Computed values

clean β-Ga2O3 (010) surface, ordered monolayer of the thiol C10H5F17S (R-SH → RS* + H*, R = 1H,1H,2H,2H-perfluorodecyl, H* on a surface anion), 2.91 × 10¹⁴ molecules/cm², 2 per cell; rev-vdW-DF2; number of gauche defects in the chains 0 per cell; average number of bonds formed with the substrate 1.5 per molecule; average S–Ga bond length (molecule–surface) 2.33 Å
adsorbate-free Al(111) surface, ordered monolayer of the thiol C8H18S (R-SH → RS* + ½ H2, R = octyl), 4.15 × 10¹⁴ molecules/cm², 2 per cell; rev-vdW-DF2; number of gauche defects in the chains 0 per cell; average number of bonds formed with the substrate 2 per molecule; average S–Al bond length (molecule–surface) 2.46 Å
bare ZrN(100) surface, ordered monolayer of the thiol C4H10S (R-SH → RS* + ½ H2, R = butyl), 3.82 × 10¹⁴ molecules/cm², 2 per cell; rev-vdW-DF2; number of gauche defects in the chains 0 per cell; average number of bonds formed with the substrate 2 per molecule; average S–Zr bond length (molecule–surface) 2.74 Å
bare CoSi2(111), ending in a Si-Co-Si trilayer, ordered monolayer of the thiol C4H10S (R-SH → RS* + ½ H2, R = butyl), 4.1 molecules per nm², 2 per cell; rev-vdW-DF2; number of gauche defects in the chains 0 per cell; average number of bonds formed with the substrate 2 per molecule; average S–Si bond length (molecule–surface) 2.22 Å; average S–Co bond length (molecule–surface) 2.33 Å